Calculated properties

Within DFT-r2SCAN, Zn3Au2 (No. 43) is found to have a perceptual lightness L* of 89, a colour parameter a* of -1, a CIELAB b* of -2 and a CIELAB chroma C* of 2.
Ga5Sc (No. 65) was studied in DFT-r2SCAN, where its average Bader charge of Sc equals 1.41 e and its average Bader charge of Ga equals -0.28 e.
FeMnCl6 (No. 12) was studied in r2SCAN+U+rVV10, where its net magnetic moment μ equals 0.1 μB/atom.
Within DFT-r2SCAN, Y12Si5S28 (P1) is found to have an electron effective mass along an axis tilted 8 degrees from [1−1−1] of 1.4 m₀, an electron effective mass along an axis tilted 20 degrees from [11−1] of 1.9 m₀ and an electron effective mass along an axis tilted 9 degrees from [1−11] of 4.6 m₀.
Ba12Cl5F19 (No. 189) was studied in r2SCAN shifted to the HSE06 gap, where its refractive index perpendicular to the c axis at 589 nm equals 1.63 and its c-axis refractive index at 589 nm equals 1.64.
Within DFT-r2SCAN, PdSc3N (No. 221) is found to have a perceptual lightness L* of 69, a colour parameter a* of 0.00, a CIELAB b* of 1 and a CIELAB chroma C* of 1.
Within DFT-r2SCAN, Ga2NiHf (No. 107) is found to have an unscreened free-carrier plasma energy ħω_p of 1.64 eV, a lowest-energy plasmon of 16.46 eV, a solar absorptance αs (opaque) of 46 %, a light transmittance τv of a 10 nm layer of 19 %, a width of the photon-energy range with hyperbolic dispersion of 0.00 eV and an average interband contribution to Im(ε) in the 800–2500 nm range of 34.
Within DFT-r2SCAN, CaMg2Au4In (R-3m) is found to have an ε″ (interband, 0.5 eV) of 57, an ε″ (interband, 0.75 eV) of 52, an ε″ (interband, 1 eV) of 55, an ε″ (interband, 1.25 eV) of 38, an ε″ (interband, 1.5 eV) of 21 and an ε″ (interband, 2 eV) of 19.
Au2Cu8Ni (No. 12) was studied in DFT-r2SCAN, where its 400–700 nm absorption cross section per volume of a sphere in water in the small-particle limit equals 23 μm²/μm³ and its 700–1350 nm absorption cross section per volume of a sphere in water in the small-particle limit equals 3.5 μm²/μm³.
Within DFT-r2SCAN, BiInPt (No. 216) is found to have an unscreened free-carrier plasma energy ħω_p of 5.74 eV, a lowest-energy plasmon of 12.47 eV, a plasmonic FOM (−Re ε/Im ε) at 633 nm of 0.09, a solar absorptance αs (opaque) of 37 %, a light transmittance τv of a 10 nm layer of 20 % and an average interband contribution to Im(ε) in the 800–2500 nm range of 31.
RhFeSc2 (No. 123) was studied in DFT-r2SCAN, where its intensity reflection coefficient at 450 nm equals 43 %, its intensity reflection coefficient at 550 nm equals 51 %, its intensity reflection coefficient at 633 nm equals 48 % and its intensity reflection coefficient at 650 nm equals 49 %.
IrCoCaP2 (No. 119) was studied in DFT-r2SCAN, where its EFG tensor eigenvalue Vzz for Ca equals -1.10 ×10²¹ V/m², its ηQ(Ca) equals 0.03, its Ca quadrupolar coupling constant CQ (absolute value) equals 1.09 MHz, its Ca NQR frequency ν_NQR (highest line) equals 0.233 MHz, its EFG tensor eigenvalue Vzz for Co equals -1.61 ×10²¹ V/m² and its ηQ(Co) equals 0.04.
CrMnAc2O6 (No. 65) was studied in DFT-HSE06, where its computed direct band gap equals 2.42 eV.
Au6AgGe (No. 123) was studied in DFT-r2SCAN, where its 400–700 nm absorption cross section per volume of a sphere in water in the small-particle limit equals 20 μm²/μm³ and its 700–1350 nm absorption cross section per volume of a sphere in water in the small-particle limit equals 3.2 μm²/μm³.
Within r2SCAN+rVV10, C14H14Cu2I2N4 (P-1) is found to have an occupation n_3d per Cu atom of 9.7, a Cu 3d-band center vs. VBM (occupied states) of -1.03 eV, an occupation n_2p per C atom of 2.6, a C 2p-band center vs. VBM (occupied states) of -6.28 eV, an occupation n_2p per N atom of 3.4 and a N 2p-band center vs. VBM (occupied states) of -5.81 eV.
La2Se2S (No. 36) was studied in r2SCAN+rVV10 shifted to the HSE06 gap, where its refractive index n (λ → ∞) equals 2.68, its high-frequency dielectric constant ε∞ equals 7.16, its RI at 589 nm equals 2.94, its birefringence Δn at long wavelengths equals 0.072, its birefringence at 589 nm equals 0.092 and its E_onset (direct absorption, α = 1/μm) equals 2.36 eV.
Within DFT-r2SCAN, BiLaO2S (No. 156) is found to have a band-gap shift per unit pressure of -7.5 meV/GPa, a computed bandgap volume deformation potential αV of 0.78 eV, a computed dE_g^dir/d ln V of -1.58 eV and a bulk modulus (K) of 104 GPa.
CdBa2Ge2O7 (No. 113) was studied in DFT-r2SCAN, where its energy above hull (E_hull) equals 0.0 meV/atom, its atomisation energy per atom equals 5.04 eV/atom and its density equals 5.15 g/cm3.
(H3O)C2O2Cl2F·5H2O (No. 2) was studied in r2SCAN+rVV10, where its EFG tensor eigenvalue Vzz for F equals 28.7 ×10²¹ V/m² and its ηQ(F) equals 0.05.
AlCrS3 (Pnma) was studied in DFT-r2SCAN, where its Cr quadrupolar coupling constant CQ (absolute value) equals 3.08 MHz and its Cr NQR frequency ν_NQR (highest line) equals 1.66 MHz.
GaCu (No. 62) was studied in DFT-r2SCAN, where its density of states at the Fermi energy equals 0.22 per eV per atom.
Within DFT-r2SCAN, HgRu2Ce6 (No. 12) is found to have a net magnetic moment μ of 0.0 μB/atom.
La2PuN4 (Pbam) was studied in r2SCAN shifted to the HSE06 gap, where its refractive index n (λ → ∞) equals 3.06, its high-frequency dielectric constant ε∞ equals 9.34, its birefringence Δn at long wavelengths equals 0.474, its birefringence at 589 nm equals 2.170, its E_onset (direct absorption, α = 1/μm) equals 1.72 eV and its computed absorption onset energy minus bandgap equals 0.02 eV.
Cs2CuCdBr5 (Cmc21) was studied in r2SCAN+rVV10, where its occupation n_4p per Br atom equals 5.7 and its Br 4p-band center vs. VBM (occupied states) equals -3.21 eV.
SrMgIn (Pnma) was studied in DFT-r2SCAN, where its shear elastic modulus equals 18.9 GPa, its E equals 47.8 GPa, its Poisson's coefficient ν equals 0.26, its density equals 4.11 g/cm3, its bulk modulus (K) equals 33.1 GPa and its universal anisotropy index A^U equals 0.53.
Pt4NiTa (No. 65) was studied in DFT-r2SCAN, where its stiffness matrix element C44 equals 79.9 GPa, its stiffness matrix element C55 equals 154 GPa and its stiffness matrix element C66 equals 96.5 GPa.
ZnCdTeSe (No. 156) was studied in r2SCAN+rVV10, where its energy above hull (E_hull) equals 107 meV/atom, its atomisation energy per atom equals 2.62 eV/atom, its density equals 5.65 g/cm3 and its heat of formation with spin-orbit effects included equals -0.561 eV/atom.
Within DFT-r2SCAN, BeO2H2 (No. 19) is found to have an electron DOS effective mass of 0.54 m₀, a NC (300 K) of 9.8e+18 cm⁻³, an energy separation to the next conduction band of 2.68 eV, a mh* of 3.8 m₀, a density-of-states mass md* for holes of 3.5 m₀ and a VB effective density of states at 300 K of 1.7e+20 cm⁻³.
LaSb2 (Cmce) was studied in r2SCAN+rVV10, where its average Bader volume per La atom equals 23.4 Å3 and its average Bader volume per Sb atom equals 34.3 Å3.
Within DFT-r2SCAN, SnInRh3Se2 (No. 166) is found to have an ε″ (interband, 3 eV) of 13 and an ε″ (interband, 5 eV) of 8.6.
CoTlF5 (No. 15) was studied in r2SCAN+U, where its formation energy equals -2.1 eV/atom.
Within DFT-HSE06, LiTlRuCl6 (P312) is found to have a computed band gap of 1.5 eV.